Formula & Space group & System & Method & DOS within ~0.4 eV of E$_{F}$ [states/eV per atom] \\
\hline
Co$_{2}$Ni$_{3}$Si$_{10}$ & I4/mmm & - & PBE & 0.179 \\
AuSbBiBr & P3m1 & external pressure of 2 GPa & PBE+D3(BJ) & 0.492 \\